Computed values

Within r²SCAN+rVV10//rev-vdW-DF2, CH3CH2OH* → CH3CH2O* + H* on Rh(111) precovered with 3.0 PF3/nm² (1.01 nm² cell) (remark: the same calculation in rev-vdW-DF2 missed its lab check on clean surfaces' barriers; any barrier to entering the layer is left out; the slab's lower magnetic state isn't used) is found to have a transition-state level on the energy profile, with the gas-phase reactant as zero of -0.17 eV. Within optB88-vdW//rev-vdW-DF2, Ir(CH2CHCH2)3* → Ir(CH2CHCH2)2(CH2CCH2)* + H* on Ir(111) precovered with 3.7 NH/nm² (1.61 nm² cell) (remark: the same calculation in rev-vdW-DF2 missed its lab check on clean surfaces' barriers; counts from the reactant's rearranged layer; the top may be too high, as its layer is in a higher form than the reactant's; the search may have missed a lower arrangement of the layer; the barrier may be too low, as DFT didn't follow the whole path; any barrier to entering the layer is left out) is found to have a transition-state level on the energy profile, with the gas-phase reactant as zero of -0.47 eV. H2O* → OH* + H* on Ru(0001) with 1.9 chd per nm² (1.59 nm² cell, chd: 1,3-cyclohexadiene) was studied in optB88-vdW//rev-vdW-DF2 (remark: the same calculation in rev-vdW-DF2 missed its lab check on clean surfaces' barriers; any barrier to entering the layer is left out), where its transition-state level on the energy profile, with the gas-phase reactant as zero equals 0.12 eV. the dissociation of adsorbed H2O2 into adsorbed OOH and H on O-precovered Mo(110) (10.7 O atoms per nm²) (1.12 nm² cell) was studied in rev-vdW-DF2 (remark: this method missed its lab check on clean surfaces' barriers; the layer has a lower arrangement that the search missed; any barrier to entering the layer is left out; only an estimate, as no saddle converged), where its transition-state level on the energy profile, with the gas-phase reactant as zero equals -0.03 eV. the reaction Si2H6* → SiH3SiH2* + H* on Co/Si-terminated CoSi(100) precovered with 3.2 Me-amd per nm² (1.56 nm² cell, Me-amd: N,N'-dimethylacetamidinate) was studied in RPBE//rev-vdW-DF2 (remark: the layer has a lower arrangement that the search missed), where its transition-state level on the energy profile, with the gas-phase reactant as zero equals 1.16 eV. Within rev-vdW-DF2, the Co(CH2CHCH2)(CO)3* → Co(CH2CHCH)(CO)3* + H* step on Si-terminated CoSi2(111) at a CH3 precoverage of 5.4 nm⁻² (1.49 nm² cell) (remark: this method missed its lab check on clean surfaces' barriers; the surface itself rearranges; any barrier to entering the layer is left out) is found to have a transition-state level on the energy profile, with the gas-phase reactant as zero of -0.32 eV. the reaction Ti(CH3)2Cp2* → Ti(CH2)(CH3)Cp2* + H* on Si-terminated C54-TiSi2(111) precovered with 8.8 Si per nm² (1.82 nm² cell) was studied in rev-vdW-DF2 (remark: this method missed its lab check on clean surfaces' barriers; the search may have missed a lower arrangement of the layer; only an estimate, as no saddle converged), where its transition-state level on the energy profile, with the gas-phase reactant as zero equals -0.09 eV and its ETS(covered) − ETS(clean), both relative to the gas phase equals 0.11 eV. Within rev-vdW-DF2, the reaction AlH3(N(CH3)3)* → AlH3* + N(CH3)3* on Al/Cu-terminated θ-CuAl2(101) (remark: this method missed its lab check; the barrier may be far too high, as the path may not begin at the reactant's lowest pose; it probably has a faster way to split) is found to have a transition-state level on the energy profile, with the gas-phase reactant as zero of -0.53 eV.